DFT results

Compound; Space group; Theory; Result; measured
monoclinic AgMgInTe3; Cm; r2SCAN; "density 5.12 g/cc; ΔE vs. competing phases 18 meV atom⁻¹; E_coh per atom 2.88 eV atom⁻¹"; -
orthorhombic TmVO3; -; r2SCAN; density 8.17 g/cc; -
Co5SiB2; I4/mcm; PBEsol; "density 7.91 g/cc; ΔE vs. competing phases 37 meV atom⁻¹; electronic density of states at the Fermi level N(EF) 0.95 per eV per atom"; -
hexagonal HfBe2; P6/mmm; PBEsol; "density 8.48 g/cc; ΔE vs. competing phases 20 meV atom⁻¹; electronic density of states at the Fermi level N(EF) 0.54 per eV per atom"; density 8.322 g/cm³ (X-ray density)